Computed values

At the HSE06 hybrid DFT level, ilmenite-type magnesium titanium trioxide shows a magnetic moment of 0.00 μB per atom. At the r2SCAN meta-GGA level, Mo2Cr3O12 in Pbcn shows a magnetic moment of 0.00 μB per atom. According to r2SCAN+U, VPbO4 in Pnnm has a magnetic moment of 0.00 μB per atom. According to r2SCAN meta-GGA, LiCoC4O4 in P-43m has a magnetic moment of 0.00 μB per atom. According to r2SCAN+U, FeNi5O6 in C2/m (remark: the magnetic order is undecided) has a magnetic moment of 0.00 μB per atom. At the r2SCAN meta-GGA level, AlNiIO6 in P4_2nm shows a magnetic moment of 0.00 μB per atom. At the r2SCAN meta-GGA level, Sn6Sb4OTe in Cm shows a magnetic moment of 0.00 μB per atom. According to r2SCAN meta-GGA, η-carbide Ni3Mo3C (remark: the magnetic order is undecided) has a magnetic moment of 0.10 μB per atom. At the r2SCAN meta-GGA level, Ni13Zr12Si11 in Pm shows a magnetic moment of 0.00 μB per atom. At the HSE06+D3 level, WMoSe3S in P-3m1 shows a magnetic moment of 0.00 μB per atom. At the r2SCAN meta-GGA level, Sc2Co3Si in P63/mmc shows a magnetic moment of 0.00 μB per atom. According to r2SCAN+rVV10, ordered Sn0.5Ge8.5As in I-4 has a magnetic moment of 0.00 μB per atom. According to r2SCAN+rVV10, BiLuNa2Te4 in Imma has a magnetic moment of 0.00 μB per atom. At the r2SCAN+rVV10 level, CaTe3 in P4/mmm shows a magnetic moment of 0.00 μB per atom. According to r2SCANh, TaCr11Ca12O48 in C222 (remark: the magnetic order is undecided) has a magnetic moment of 0.01 μB per atom. At the r2SCAN meta-GGA level, ZrO2 in Pca21 shows a magnetic moment of 0.00 μB per atom. At the r2SCAN meta-GGA level, Fe3Te4 in Fd-3m shows a magnetic moment of 0.46 μB per atom. At the r2SCAN+rVV10 level, GaY5Te4 in P-1 shows a magnetic moment of 0.00 μB per atom. At the r2SCAN+rVV10 level, Na3GeTeSe2 in P2_1/c shows a magnetic moment of 0.00 μB per atom. According to r2SCAN+rVV10, Ba4Se3 in R-3m (remark: the magnetic order is undecided) has a magnetic moment of 0.02 μB per atom. According to GGA-PBEsol, Ta3TiSi2 in Cmmm has a magnetic moment of 0.00 μB per atom. At the r2SCAN meta-GGA level, AlSc in I-4 (remark: the magnetic order is undecided) shows a magnetic moment of 0.04 μB per atom. According to r2SCAN+rVV10, Zr2Hf2CsN5 in R-3m has a magnetic moment of 0.00 μB per atom. At the GGA-PBEsol level, Hf3GeSi5 in Cmcm shows a magnetic moment of 0.00 μB per atom.